Sr3Fe3SbSi2O14 in P321
functional: r²SCAN+U
mean atomic volume: 13.5 Å^3/atom